Relaxed structures from a DFT study of these cases:
- Si on N's site with added H near the interface of Si3N4 on the polar faces of GaN
- Si on N's site near the interface of Si3N4 on the polar faces of GaN

They can include metastable forms and reference structures, such as a clean host or a free molecule. Learned potentials proposed many of the starting structures, and made any amorphous part.

A periodic cell (Ga75H22N145Si51, charge +4), relaxed in r2SCAN:
293
Lattice="11.4786 0 0 -0.4415 11.4701 0 -0.2932 -0.2245 23.9293" pbc="T T T"
H 7.257 10.315 0.014
N 10.166 1.222 0.435
N 0.035 6.618 0.534
N 9.187 4.386 0.67
N 6.136 4.969 0.745
N 7 1.955 0.784
N 3.848 2.706 0.826
N 0.768 3.553 0.824
N 2.18 8.852 0.798
N 10.544 9.626 0.774
N 4.31 11.089 0.775
N 1.693 0.431 0.878
N 3.068 5.758 0.875
N 8.309 7.342 0.922
N 5.272 8.071 0.859
N 7.427 10.403 1.004
Ga 8.742 2.486 1.242
Ga 0.389 1.682 1.35
Ga 1.788 7.03 1.32
Ga 10.136 7.828 1.327
Ga 9.237 10.967 1.303
Ga 6.538 0.267 1.443
Ga 3.403 0.899 1.446
Ga 5.701 3.162 1.393
Ga 10.948 4.852 1.393
Ga 7.85 5.541 1.432
Ga 4.783 6.259 1.386
Ga 0.848 10.159 1.356
Ga 2.583 4.053 1.452
Ga 7.001 8.614 1.528
Ga 3.933 9.331 1.464
N 0.358 1.727 3.321
N 8.805 2.487 3.262
N 10.975 4.798 3.309
N 1.727 7.071 3.299
N 10.118 7.826 3.312
N 0.828 10.112 3.348
N 9.229 10.925 3.297
N 6.547 0.186 3.397
N 3.489 0.938 3.388
N 5.665 3.244 3.351
N 2.581 3.988 3.388
N 7.88 5.521 3.351
N 4.829 6.304 3.352
N 7.003 8.61 3.436
N 3.928 9.356 3.381
Ga 1.698 0.456 3.947
Ga 7.022 1.985 3.949
Ga -0.005 6.553 3.921
Ga 8.322 7.308 3.938
Ga 10.538 9.642 3.916
Ga 10.097 1.227 3.987
Ga 3.917 2.722 4.01
Ga 0.817 3.488 3.977
Ga 9.218 4.25 3.96
Ga 6.108 5.009 3.994
Ga 3.05 5.785 3.955
Ga 5.236 8.072 4.03
Ga 2.154 8.84 3.968
Ga 7.462 10.417 3.998
Ga 4.357 11.146 4.037
N 1.707 0.465 5.917
N 7.022 1.98 5.923
N 0.833 3.48 5.936
N 9.232 4.269 5.92
N 6.125 5.015 5.937
N 3.055 5.778 5.919
N 0.009 6.513 5.876
N 8.315 7.316 5.896
N 2.172 8.842 5.915
N 10.105 1.207 5.96
N 3.918 2.73 5.96
N 5.242 8.079 5.966
N 10.557 9.623 5.976
N 7.475 10.406 5.963
N 4.355 11.149 5.984
Ga 10.122 7.764 6.25
Ga 7.882 5.525 6.539
Ga 1.769 7.064 6.546
Ga 0.899 10.154 6.497
Ga 6.566 0.209 6.585
Ga 3.465 0.961 6.602
Ga 0.392 1.712 6.609
Ga 8.77 2.49 6.576
Ga 5.683 3.232 6.575
Ga 2.598 4.005 6.579
Ga 11.003 4.744 6.553
Ga 4.81 6.285 6.578
Ga 7.001 8.626 6.558
Ga 3.925 9.361 6.588
Ga 9.22 10.913 6.625
N 8.746 2.557 8.532
N 5.659 3.23 8.53
N 2.594 4.004 8.547
N 11.03 4.734 8.52
N 7.846 5.546 8.483
N 4.838 6.283 8.533
N 1.88 7.062 8.502
N 6.912 8.677 8.509
N 3.921 9.372 8.532
N 1.056 10.193 8.469
N 6.523 0.229 8.553
N 3.445 0.973 8.563
N 0.385 1.707 8.596
Si 10.2 8.049 8.637
H 0.192 9.661 8.615
N 9.136 11.038 8.602
Ga 9.208 4.342 9.13
Ga 0.25 6.388 9.148
Ga 5.197 8.086 9.147
Ga 10.06 1.339 9.223
Ga 6.991 2 9.187
Ga 3.911 2.737 9.212
Ga 0.875 3.464 9.247
Ga 6.121 4.982 9.162
Ga 3.116 5.747 9.2
Ga 8.088 7.324 9.154
Ga 2.232 8.832 9.236
Ga 7.361 10.437 9.209
Ga 4.312 11.156 9.172
Ga 1.731 0.48 9.295
Ga 10.163 9.992 9.784
N -0.069 6.66 11.032
N 9.188 4.369 11.053
N 6.13 4.992 11.113
N 3.003 5.807 11.146
N 8.309 7.39 11.069
N 5.231 8.06 11.085
N 4.267 11.105 11.113
N 10.045 1.274 11.167
N 6.985 1.979 11.156
N 3.888 2.765 11.171
N 0.826 3.541 11.239
N 2.128 8.855 11.185
N 7.436 10.423 11.187
N 1.707 0.439 11.265
N 10.499 9.86 11.625
Ga 6.455 0.183 11.724
Ga 8.75 2.6 11.714
Ga 10.943 4.863 11.663
Ga 7.849 5.621 11.746
Ga 4.797 6.264 11.719
Ga 6.969 8.626 11.739
Ga 5.656 3.225 11.783
Ga 1.694 7.074 11.829
Ga 10.066 7.916 11.78
Ga 3.929 9.303 11.771
Ga 3.485 0.979 11.87
Ga 0.343 1.725 11.874
Ga 2.605 4.056 11.928
Ga 0.959 10.145 12.092
Ga 9.041 11.122 12.083
H 3.729 1.121 13.449
H 0.219 1.524 13.408
N 6.106 0.023 13.558
N 8.924 2.962 13.569
N 10.791 5.201 13.583
N 5.003 6.11 13.612
N 6.977 8.288 13.612
N 8.065 5.778 13.652
N 1.402 7.125 13.742
N 9.99 7.796 13.652
N 2.958 4.275 13.814
N 4.055 8.691 13.754
N 5.574 3.142 13.874
N 9.015 0.019 14.006
H -0.022 4.526 13.999
N 1.572 9.818 13.98
H 6.55 3.387 14.087
Si 9.142 4.58 14.1
H 4.256 9.626 14.145
Si 8.388 7.418 14.174
Si 5.487 7.619 14.212
Si -0.217 6.826 14.284
Si 4.572 4.653 14.371
H 0.445 2.664 14.468
Si 2.386 8.338 14.493
Si 5.595 1.348 14.588
H 9.32 10.991 14.563
Si 6.94 11.194 14.655
Si 8.813 1.75 14.759
N 0.543 3.415 15.158
N 7.235 1.391 15.317
Si 2.16 3.92 15.285
Si 0.879 10.599 15.265
N 1.506 0.807 15.506
N 10.652 10.648 15.683
N 9.207 4.34 15.764
N 4.645 0.469 15.906
N 10.09 1.85 15.933
N 3.346 2.751 15.862
N 5.688 7.646 15.918
N 8.465 7.857 15.871
N 6.572 10.17 15.937
N -0.384 6.786 16.027
N 4.72 4.829 16.099
Si 10.613 3.468 16.193
N 2.801 8.035 16.179
Si -0.114 0.808 16.296
Si 3.006 1.173 16.274
H 9.027 5.12 16.383
N 1.959 5.265 16.413
Si 7.033 8.585 16.453
Si 9.803 7.582 16.909
Si 4.374 7.923 16.917
N 1.272 10.018 16.896
Si 5.261 10.869 16.927
Si 4.544 3.339 16.986
H 6.437 2.066 17.084
Si 3.457 5.397 17.213
Si 0.497 5.751 17.169
Si -0.379 10.195 17.305
N 4.227 9.581 17.524
N 11.082 4.21 17.631
Si 2.492 9.165 17.613
N 5.681 2.335 17.722
H 6.813 6.035 17.839
N 2.58 1.345 17.921
N -0.146 0.312 18.013
N 10.295 8.91 17.952
N 9.404 6.433 18.104
N 4.065 6.697 18.113
N 6.842 0.109 18.178
N 3.495 3.994 18.2
N 7.08 8.761 18.16
H 1.999 0.617 18.313
N 0.606 6.743 18.602
H 8.736 2.137 18.68
Si 7.93 5.978 18.795
Si 2.668 2.714 18.938
Si 7.368 10.355 18.888
N 9.645 2.199 19.133
Si 10.067 3.874 19.065
Si 5.898 1.253 19.16
N 8.366 4.419 19.341
N 2.106 8.841 19.34
Si 10.359 0.679 19.428
Si 10.572 6.506 19.387
N 8.975 10.668 19.509
Si 10.103 9.301 19.648
Si 6.505 8.122 19.722
Si 4.283 6.272 19.834
Si 1.613 7.26 19.946
N 4.978 -0.094 19.957
N 1.31 3.016 19.976
N 3.836 2.275 20.092
N 10.948 4.971 20.085
N 5.435 4.893 20.153
N 2.572 5.852 20.279
N 7.511 6.86 20.251
N 9.889 7.768 20.331
N 4.9 7.912 20.281
N 6.644 9.745 20.325
N 6.403 2.465 20.352
Si 7.128 4.021 20.434
N 2.141 0.305 20.496
Si 1.15 4.644 20.621
N -0.033 9.871 20.614
Si 1.716 10.052 20.589
Si 4.896 3.359 20.744
Si 3.774 0.722 20.79
Si 4.782 9.716 20.814
N 10.99 0.915 21.138
Si 1.128 1.577 21.054
H -0.397 10.677 21.143
N 0.683 7.354 21.549
Si 8.687 7.359 21.495
H 0.166 8.234 21.53
N 3.132 9.86 21.685
Si 7.26 10.089 21.922
N 8.36 0.278 22.148
N 7.365 4.285 22.164
N 0.786 4.818 22.327
N 8.2 8.735 22.338
N 4.512 3.628 22.398
N 9.547 6.008 22.359
N 5.53 10.134 22.408
H 7.565 0.813 22.523
N 4.08 0.928 22.463
Si 9.803 1.245 22.494
N 1.676 2.275 22.539
N 10.128 3.02 22.506
H 5.496 6.109 22.546
Si -0.168 6.22 22.646
Si 8.97 4.374 22.827
Si 5.788 4.712 22.928
Si 3.433 2.393 23.037
Si 0.381 3.334 23.033
Si 4.055 10.82 22.958
H 1.949 8.64 23.705
H 10.17 9.384 23.682
H 7.96 7.276 23.841
H 5.02 7.903 23.769

A periodic cell (Ga75H22N145Si51, charge +4), relaxed in r2SCAN:
293
Lattice="11.4786 0 0 -0.4415 11.4701 0 -0.2932 -0.2245 23.9293" pbc="T T T"
H 7.204 10.349 0.006
N 10.157 1.234 0.429
N 0.025 6.628 0.534
N 9.175 4.393 0.661
N 6.115 4.979 0.741
N 6.984 1.964 0.779
N 3.836 2.717 0.827
N 0.759 3.56 0.822
N 2.168 8.864 0.797
N 10.532 9.64 0.764
N 4.298 11.096 0.781
N 1.685 0.446 0.868
N 3.051 5.773 0.88
N 8.292 7.353 0.915
N 5.248 8.083 0.864
N 7.407 10.418 0.992
Ga 8.727 2.495 1.234
Ga 0.379 1.691 1.349
Ga 1.775 7.048 1.329
Ga 10.121 7.844 1.315
Ga 9.219 10.98 1.288
Ga 6.523 0.28 1.449
Ga 5.689 3.171 1.391
Ga 10.935 4.859 1.383
Ga 7.834 5.546 1.414
Ga 4.763 6.271 1.391
Ga 0.838 10.173 1.351
Ga 3.392 0.91 1.45
Ga 2.571 4.067 1.452
Ga 6.98 8.631 1.511
Ga 3.911 9.343 1.483
N 0.354 1.736 3.321
N 8.785 2.501 3.254
N 5.646 3.252 3.35
N 10.954 4.803 3.297
N 7.853 5.52 3.33
N 1.706 7.1 3.313
N 10.096 7.844 3.305
N 0.818 10.132 3.328
N 9.213 10.948 3.273
N 6.53 0.198 3.401
N 3.474 0.951 3.394
N 2.567 4.011 3.393
N 4.805 6.322 3.363
N 6.979 8.63 3.421
N 3.899 9.368 3.405
Ga 7.006 1.996 3.949
Ga 9.197 4.262 3.948
Ga -0.032 6.564 3.897
Ga 8.292 7.313 3.89
Ga 10.527 9.666 3.898
Ga 1.687 0.46 3.968
Ga 10.085 1.249 3.97
Ga 3.898 2.737 4.01
Ga 0.803 3.501 3.97
Ga 6.082 5.019 3.984
Ga 3.022 5.811 3.966
Ga 5.22 8.09 4.037
Ga 2.116 8.872 4.001
Ga 7.456 10.431 3.984
Ga 4.343 11.159 4.047
N -0.004 6.45 5.838
N 8.204 7.26 5.824
N 1.732 0.506 5.942
N 10.095 1.299 5.94
N 7.002 1.984 5.927
N 0.836 3.483 5.931
N 9.202 4.292 5.919
N 6.06 5.008 5.933
N 3.009 5.818 5.942
N 10.601 9.926 5.857
N 3.9 2.756 5.961
N 5.227 8.1 5.984
N 2.113 8.882 5.968
N 7.476 10.413 5.954
N 4.346 11.158 5.996
Ga 9.967 7.388 6.365
Ga 7.798 5.482 6.536
Ga 7.006 8.629 6.548
H 10.407 9.178 6.535
Ga 6.561 0.203 6.594
Ga 3.476 0.991 6.614
Ga 0.397 1.728 6.619
Ga 8.743 2.516 6.579
Ga 5.657 3.225 6.581
Ga 2.584 4.028 6.588
Ga 10.995 4.688 6.566
Ga 4.771 6.305 6.581
Ga 1.697 7.091 6.565
Ga 3.896 9.372 6.6
Ga 0.903 10.242 6.635
Ga 9.183 11.041 6.615
N 8.74 2.515 8.534
N 5.656 3.212 8.535
N 10.992 4.695 8.53
N 7.8 5.479 8.483
N 4.78 6.296 8.541
N 1.665 7.109 8.528
Si 10.135 8.062 8.498
N 7.046 8.619 8.51
N 3.895 9.355 8.548
N 6.565 0.175 8.562
N 3.492 0.995 8.572
N 0.406 1.72 8.603
N 2.578 4.03 8.56
N 0.909 10.251 8.611
N 9.217 11.008 8.581
Ga 10.084 1.312 9.224
Ga 6.989 1.967 9.194
Ga 3.909 2.758 9.23
Ga 9.18 4.286 9.151
Ga 6.066 4.963 9.178
Ga 3.031 5.791 9.212
Ga 8.1 7.177 9.248
Ga 5.214 8.087 9.15
Ga 7.478 10.414 9.216
Ga 4.335 11.146 9.18
Ga 1.786 0.516 9.318
Ga 0.867 3.463 9.273
Ga 0.087 6.334 9.283
Ga 2.132 8.889 9.254
Ga 10.663 10.025 9.481
N 9.192 4.354 11.07
N 6.136 4.987 11.122
N -0.045 6.609 11.132
N 8.32 7.366 11.105
N 5.256 8.058 11.079
N 4.284 11.1 11.117
N 10.069 1.271 11.16
N 6.994 1.967 11.161
N 3.899 2.773 11.185
N 3.006 5.815 11.151
N 2.145 8.844 11.202
N 7.455 10.405 11.176
N 1.743 0.455 11.298
N 0.833 3.534 11.262
N 10.582 9.827 11.446
Ga 6.484 0.161 11.721
Ga 8.764 2.575 11.727
Ga 10.944 4.834 11.731
Ga 4.804 6.264 11.72
Ga 10.1 7.938 11.742
Ga 6.989 8.623 11.747
Ga 5.671 3.216 11.797
Ga 7.856 5.598 11.787
Ga 3.941 9.296 11.767
Ga 3.516 0.98 11.887
Ga 0.358 1.717 11.892
Ga 2.61 4.058 11.938
Ga 1.702 7.068 11.863
Ga 9.117 11.053 11.964
Ga 0.972 10.139 12.088
H 0.203 1.524 13.424
N 6.116 -0.016 13.55
H 3.817 1.141 13.467
N 8.935 2.96 13.576
N 10.785 5.195 13.633
N 5.014 6.105 13.612
N 10.002 7.814 13.633
N 6.987 8.288 13.617
N 8.072 5.775 13.682
N 2.966 4.275 13.821
N 1.414 7.12 13.769
N 4.069 8.68 13.756
N 5.59 3.136 13.878
N 9.037 -0.004 13.957
N 1.591 9.814 13.984
H 6.563 3.378 14.101
H -0.028 4.529 14.065
Si 9.14 4.571 14.135
H 4.274 9.619 14.137
Si 8.407 7.426 14.173
Si 5.5 7.613 14.216
Si -0.216 6.837 14.288
Si 4.584 4.647 14.373
H 0.453 2.66 14.478
Si 2.401 8.335 14.501
H 9.337 10.97 14.513
Si 5.604 1.319 14.568
Si 6.967 11.167 14.631
Si 8.833 1.719 14.737
N 0.551 3.405 15.174
N 7.252 1.365 15.289
Si 2.167 3.917 15.292
Si 0.895 10.591 15.269
N 1.52 0.8 15.502
N 10.67 10.635 15.686
N 9.198 4.319 15.797
N 4.658 0.463 15.903
N 10.099 1.832 15.925
N 3.354 2.748 15.864
N 5.702 7.638 15.922
N 8.48 7.862 15.871
N 6.59 10.165 15.934
N -0.379 6.791 16.032
N 4.728 4.827 16.101
Si 10.614 3.451 16.206
N 2.818 8.033 16.188
Si -0.104 0.796 16.29
Si 3.017 1.168 16.273
H 9.04 5.108 16.41
N 1.966 5.263 16.42
Si 7.046 8.582 16.454
Si 9.812 7.584 16.915
Si 4.391 7.919 16.923
N 1.289 10.018 16.904
Si 5.282 10.868 16.92
Si 4.552 3.336 16.984
H 6.445 2.06 17.079
Si 3.467 5.396 17.217
Si 0.501 5.751 17.171
Si -0.364 10.191 17.309
N 4.242 9.58 17.525
N 11.089 4.207 17.637
Si 2.507 9.163 17.62
N 5.687 2.328 17.717
H 6.82 6.032 17.84
N 2.588 1.342 17.92
N -0.137 0.309 18.012
N 10.307 8.909 17.958
N 9.41 6.433 18.108
N 4.077 6.694 18.118
N 6.85 0.108 18.178
N 3.505 3.991 18.2
N 7.086 8.759 18.163
H 2.011 0.611 18.312
N 0.612 6.742 18.606
H 8.743 2.137 18.67
Si 7.936 5.979 18.796
Si 2.674 2.711 18.935
Si 7.374 10.353 18.89
N 9.649 2.199 19.127
Si 10.07 3.875 19.068
Si 5.902 1.249 19.159
N 8.37 4.419 19.345
N 2.116 8.84 19.346
Si 10.364 0.678 19.423
Si 10.577 6.507 19.391
N 8.98 10.668 19.51
Si 6.509 8.122 19.725
Si 10.109 9.301 19.651
Si 4.287 6.273 19.839
Si 1.617 7.259 19.949
N 4.981 -0.096 19.959
N 1.318 3.017 19.977
N 3.842 2.27 20.089
N 10.952 4.972 20.087
N 5.438 4.892 20.155
N 6.405 2.466 20.348
N 2.578 5.851 20.282
N 7.513 6.858 20.252
N 9.893 7.769 20.334
N 4.904 7.913 20.285
N 6.647 9.745 20.328
Si 7.127 4.025 20.433
N 2.144 0.305 20.497
Si 1.154 4.645 20.622
N -0.028 9.871 20.618
Si 1.72 10.052 20.593
Si 4.896 3.358 20.743
Si 3.776 0.721 20.792
Si 4.785 9.716 20.818
N 10.991 0.918 21.135
Si 1.129 1.577 21.052
H -0.392 10.679 21.144
N 0.686 7.355 21.549
Si 8.689 7.36 21.494
H 0.172 8.236 21.53
N 3.135 9.862 21.688
Si 7.263 10.09 21.924
N 8.36 0.281 22.144
N 7.358 4.29 22.163
N 0.787 4.821 22.328
N 8.201 8.734 22.339
N 4.505 3.63 22.394
N 9.547 6.01 22.356
N 5.531 10.138 22.413
H 7.564 0.814 22.518
N 4.079 0.932 22.466
Si 9.801 1.251 22.489
N 1.672 2.277 22.539
N 10.124 3.026 22.499
H 5.486 6.117 22.54
Si -0.168 6.223 22.646
Si 8.965 4.378 22.821
Si 5.777 4.72 22.923
Si 3.427 2.396 23.038
Si 0.376 3.337 23.031
Si 4.053 10.823 22.963
H 1.949 8.646 23.705
H 10.16 9.396 23.672
H 7.945 7.292 23.834
H 4.981 7.916 23.773

A periodic cell (Ga75H22N145Si51, charge +4), relaxed in r2SCAN:
293
Lattice="11.4786 0 0 -0.4415 11.4701 0 -0.2932 -0.2245 23.9293" pbc="T T T"
H 7.221 10.322 0.012
N 10.16 1.225 0.434
N 0.03 6.62 0.533
N 9.18 4.388 0.668
N 6.127 4.971 0.747
N 6.991 1.957 0.789
N 3.841 2.706 0.831
N 0.763 3.551 0.824
N 2.172 8.857 0.796
N 10.535 9.629 0.77
N 4.301 11.09 0.781
N 1.687 0.434 0.874
N 3.061 5.761 0.883
N 8.298 7.346 0.919
N 5.257 8.076 0.868
N 7.412 10.405 0.999
Ga 8.734 2.488 1.243
Ga 1.783 7.039 1.324
Ga 10.126 7.831 1.322
Ga 9.224 10.969 1.294
Ga 6.527 0.27 1.45
Ga 0.383 1.681 1.357
Ga 5.693 3.165 1.399
Ga 10.942 4.851 1.388
Ga 7.843 5.544 1.432
Ga 4.776 6.262 1.394
Ga 0.84 10.162 1.354
Ga 3.393 0.901 1.458
Ga 2.576 4.054 1.456
Ga 6.988 8.618 1.528
Ga 3.917 9.335 1.481
N 0.356 1.723 3.329
N 8.795 2.492 3.262
N 10.966 4.793 3.301
N 1.726 7.087 3.302
N 10.109 7.828 3.306
N 0.818 10.12 3.338
N 9.213 10.933 3.285
N 6.533 0.191 3.4
N 3.472 0.941 3.402
N 5.655 3.249 3.357
N 2.573 3.995 3.392
N 7.87 5.525 3.35
N 4.82 6.309 3.359
N 6.987 8.616 3.435
N 3.904 9.361 3.401
Ga -0.006 6.548 3.901
Ga 8.309 7.314 3.934
Ga 10.529 9.656 3.901
Ga 1.685 0.445 3.981
Ga 10.088 1.231 3.983
Ga 7.012 1.988 3.953
Ga 3.906 2.727 4.017
Ga 0.81 3.488 3.979
Ga 9.209 4.255 3.959
Ga 6.1 5.015 4
Ga 3.04 5.794 3.963
Ga 5.22 8.079 4.038
Ga 2.125 8.857 4.002
Ga 7.451 10.421 3.996
Ga 4.346 11.151 4.049
N 0.016 6.499 5.842
N 7.012 1.983 5.926
N 0.827 3.482 5.937
N 9.221 4.275 5.92
N 6.119 5.026 5.946
N 3.044 5.79 5.927
N 8.311 7.327 5.891
N 10.535 9.64 5.923
N 1.69 0.443 5.958
N 10.097 1.216 5.955
N 3.908 2.736 5.967
N 5.219 8.092 5.975
N 2.119 8.87 5.962
N 7.461 10.409 5.96
N 4.347 11.155 5.994
Ga 10.143 7.769 6.181
Ga 10.996 4.748 6.546
Ga 7.88 5.542 6.537
Ga 6.56 0.209 6.595
Ga 3.455 0.963 6.607
Ga 0.386 1.718 6.616
Ga 8.761 2.494 6.572
Ga 5.676 3.238 6.576
Ga 2.589 4.013 6.585
Ga 4.798 6.295 6.584
Ga 1.749 7.069 6.56
Ga 6.987 8.63 6.556
Ga 3.889 9.373 6.598
Ga 0.816 10.152 6.621
Ga 9.211 10.916 6.607
N 8.742 2.55 8.529
N 5.668 3.24 8.533
N 11.014 4.726 8.514
N 7.862 5.577 8.49
N 4.821 6.295 8.539
N 1.826 7.075 8.516
Si 10.065 8.032 8.499
N 6.871 8.687 8.511
N 3.841 9.389 8.542
N 6.546 0.213 8.561
N 3.466 0.985 8.566
N 0.391 1.718 8.6
N 2.589 4.017 8.554
N 0.805 10.196 8.61
N 9.191 10.988 8.585
Ga 9.204 4.337 9.138
Ga 5.139 8.111 9.147
Ga 10.062 1.331 9.209
Ga 6.989 1.992 9.189
Ga 3.914 2.756 9.216
Ga 6.111 4.995 9.162
Ga 3.088 5.773 9.202
Ga 0.201 6.379 9.17
Ga 7.985 7.341 9.226
Ga 2.119 8.878 9.24
Ga 7.423 10.425 9.214
Ga 4.322 11.155 9.176
Ga 1.762 0.496 9.297
Ga 0.871 3.471 9.254
H -0.327 8.306 9.477
Ga 10.599 10.133 9.575
N 10.058 1.267 11.149
N 9.195 4.361 11.057
N 6.141 4.996 11.113
N -0.056 6.622 11.062
N 8.313 7.391 11.09
N 5.233 8.062 11.084
N 4.273 11.104 11.115
N 6.991 1.976 11.157
N 3.9 2.77 11.175
N 0.832 3.534 11.247
N 3.01 5.806 11.151
N 2.126 8.847 11.196
N 7.436 10.417 11.179
N 1.727 0.446 11.279
N 10.553 9.841 11.488
Ga 6.467 0.175 11.719
Ga 8.761 2.586 11.712
Ga 10.952 4.852 11.686
Ga 4.801 6.265 11.718
Ga 10.092 7.932 11.746
Ga 6.965 8.636 11.748
Ga 5.669 3.226 11.783
Ga 7.861 5.612 11.757
Ga 1.692 7.061 11.836
Ga 3.922 9.3 11.766
Ga 3.502 0.981 11.875
Ga 0.35 1.72 11.874
Ga 2.611 4.055 11.926
Ga 9.082 11.07 11.99
Ga 0.967 10.14 12.097
H 0.203 1.52 13.408
H 3.78 1.136 13.457
N 6.11 -0.003 13.55
N 8.933 2.96 13.565
N 10.789 5.2 13.602
N 5.011 6.104 13.612
N 9.998 7.811 13.63
N 6.979 8.288 13.615
N 8.073 5.78 13.658
N 2.965 4.27 13.818
N 1.409 7.119 13.752
N 4.059 8.682 13.756
N 5.584 3.137 13.875
N 9.029 0.002 13.963
H -0.024 4.531 14.026
N 1.58 9.812 13.985
H 6.559 3.38 14.094
Si 9.144 4.575 14.108
H 4.262 9.619 14.141
Si 8.399 7.425 14.166
Si 5.49 7.614 14.214
Si -0.217 6.832 14.279
Si 4.582 4.646 14.373
H 0.449 2.663 14.468
Si 2.393 8.332 14.496
H 9.329 10.977 14.519
Si 5.602 1.329 14.571
Si 6.957 11.176 14.633
Si 8.827 1.729 14.735
N 0.546 3.409 15.162
N 7.248 1.373 15.294
Si 2.16 3.92 15.288
Si 0.887 10.593 15.269
N 1.514 0.802 15.503
N 10.662 10.64 15.684
N 9.201 4.33 15.772
N 4.653 0.467 15.901
N 10.094 1.839 15.922
N 3.346 2.752 15.866
N 5.695 7.64 15.92
N 8.474 7.861 15.865
N 6.583 10.167 15.931
N -0.383 6.789 16.025
N 4.726 4.827 16.101
Si 10.611 3.459 16.193
N 2.809 8.032 16.184
Si -0.111 0.801 16.29
Si 3.013 1.169 16.27
H 9.032 5.115 16.387
N 1.961 5.264 16.415
Si 7.04 8.584 16.45
Si 9.807 7.583 16.909
Si 4.382 7.92 16.919
N 1.281 10.018 16.902
Si 5.273 10.868 16.919
Si 4.551 3.338 16.986
H 6.441 2.061 17.08
Si 3.461 5.396 17.214
Si 0.496 5.75 17.165
Si -0.372 10.193 17.307
N 4.235 9.581 17.522
N 11.082 4.207 17.63
Si 2.501 9.163 17.615
N 5.685 2.33 17.718
H 6.815 6.032 17.838
N 2.587 1.342 17.919
N -0.142 0.31 18.012
N 10.301 8.908 17.953
N 9.405 6.433 18.103
N 4.071 6.694 18.116
N 6.846 0.107 18.177
N 3.5 3.991 18.199
N 7.084 8.759 18.159
H 1.996 0.617 18.303
N 0.608 6.74 18.602
H 8.739 2.134 18.673
Si 7.932 5.977 18.793
Si 2.672 2.711 18.937
Si 7.371 10.353 18.888
N 9.646 2.197 19.129
Si 10.067 3.873 19.063
Si 5.9 1.25 19.159
N 8.368 4.418 19.342
N 2.111 8.838 19.342
Si 10.362 0.678 19.425
Si 10.573 6.505 19.387
N 8.977 10.667 19.508
Si 10.105 9.3 19.648
Si 6.507 8.121 19.722
Si 4.285 6.27 19.836
Si 1.615 7.257 19.945
N 4.981 -0.096 19.959
N 1.314 3.014 19.975
N 3.84 2.271 20.091
N 10.95 4.969 20.084
N 5.436 4.89 20.154
N 2.574 5.849 20.279
N 7.512 6.858 20.25
N 9.89 7.767 20.331
N 4.902 7.91 20.282
N 6.646 9.744 20.326
N 6.405 2.463 20.351
Si 7.128 4.021 20.434
N 2.143 0.303 20.495
Si 1.152 4.641 20.622
N -0.031 9.869 20.614
Si 1.718 10.05 20.59
Si 4.897 3.356 20.747
Si 3.776 0.719 20.792
Si 4.784 9.715 20.817
N 10.991 0.915 21.137
Si 1.129 1.575 21.054
H -0.396 10.675 21.142
N 0.683 7.351 21.546
Si 8.688 7.357 21.494
H 0.168 8.232 21.528
N 3.133 9.859 21.686
Si 7.261 10.088 21.924
N 8.36 0.277 22.147
N 7.361 4.286 22.165
N 0.786 4.816 22.328
N 8.2 8.733 22.337
N 4.509 3.626 22.399
N 9.547 6.006 22.356
N 5.53 10.134 22.411
H 7.563 0.813 22.516
N 4.079 0.927 22.465
Si 9.802 1.246 22.494
N 1.674 2.273 22.539
N 10.125 3.021 22.504
H 5.49 6.109 22.547
Si -0.168 6.218 22.647
Si 8.966 4.374 22.826
Si 5.783 4.713 22.93
Si 3.43 2.391 23.041
Si 0.38 3.332 23.033
Si 4.052 10.818 22.964
H 1.949 8.645 23.704
H 10.163 9.386 23.678
H 7.947 7.281 23.838
H 4.997 7.91 23.777
